Calculated properties

With r2SCAN+rVV10, we obtain for a bilayer of WSiGeN4 (N-Si-N-W-N-Ge-N from the bottom) on WSi2N4 sliding from AbBcBbA BaAcAaB to AbBcBbA CbBaBbC stacking (stacking written from the bottom layer up, anion sites capitalized, lattice mismatch fully accommodated by strain) (remark: not checked against measurements) a lattice constant a of 2.919 Å, an equi-biaxial in-plane strain ε_∥ in WSi2N4 of 0.82 %, a biaxial strain of the WSiGeN4 (N-Si-N-W-N-Ge-N from the bottom) layer of -0.88 %, a magnitude of the dipole-induced potential step across an isolated WSiGeN4 layer on this lattice of 0.553 V, a change in the electrostatic potential step (top vacuum minus bottom vacuum) of 0.5 mV and an out-of-plane 2D switchable polarisation (magnitude of ΔP_z/2) of 0.002 pC/m.
Calculations on an antiparallel bilayer of GaSe-type InTe sliding from AbbA BaaB to AbbA CbbC stacking (stacking listed bottom to top, anions in uppercase) with r2SCAN+rVV10 yield an in-plane lattice constant held at the single-layer value of 4.297 Å.
Calculations on a bilayer of SnSSe (Se-Sn-S from the bottom) on ZrSe2 sliding from AbC AcB to AbC BaC stacking (sites lettered from the bottom, anions in capitals, strained to a common lattice) with optB86b-vdW (remark: not checked against measurements) yield a lattice constant a of 3.757 Å, a change in the electrostatic potential step (top vacuum minus bottom vacuum) of -137.1 mV and an out-of-plane 2D switchable polarisation (magnitude of ΔP_z/2) of 0.607 pC/m.
With r²SCAN, we obtain for AgSbP2Se6 monolayer, CuInP2S6 structure type (relaxed from a polar start, dipole pointing down) (remark: not checked against measurements; it has no polar well) a lattice constant a of 6.658 Å, an out-of-plane distance Δz between the two surface atomic planes of 3.55 Å and an electric potential of the vacuum above relative to the vacuum below of 0.001 V.
With rev-vdW-DF2, we obtain for MoSSe bilayer sliding from AbA BcB to AbA CaC stacking, lower layer S-Mo-Se and upper layer Se-Mo-S from the bottom (anion sites in capitals, lowest plane first, at a biaxial strain of +2%) (remark: not checked against measurements) a lattice constant set equal to that of the correspondingly strained monolayer of 3.292 Å, a change in the electrostatic potential step (top vacuum minus bottom vacuum) of 96.6 mV, an out-of-plane 2D switchable polarisation (magnitude of ΔP_z/2) of 0.428 pC/m, a single-layer 2D elastic constant C11 of 108.7 N/m and a single-layer 2D elastic constant C12 of 25.1 N/m.
With optB86b-vdW, we obtain for PtSSe(S-Pt-Se)/PtS2 on sliding AbC AbC → AbC BcA, PtSSe on top and its atoms listed from the bottom (stacking written from the bottom layer up, anion sites capitalized, lattice mismatch fully accommodated by strain) (remark: not checked against measurements) a lattice constant a of 3.582 Å, a change in the electrostatic potential step (top vacuum minus bottom vacuum) of 19.9 mV and an out-of-plane 2D switchable polarisation (magnitude of ΔP_z/2) of 0.088 pC/m.
Calculations on a 5-layer stack of InSe in AbbA BccB CaaC BccB CaaC stacking (stacking listed bottom to top, anions in uppercase) with r2SCAN+rVV10 yield an in-plane lattice constant held at the single-layer value of 4.005 Å.
With GGA-PBEsol, we obtain for α-In2Se3-type monolayer Ga2SeTe2 (Se-Ga-Te-Ga-Te, bottom to top) (relaxation started from the polar configuration with the tetrahedral metal site below the octahedral one) (remark: not checked against measurements; another form is lower than the polar one) a lattice constant a of 3.937 Å.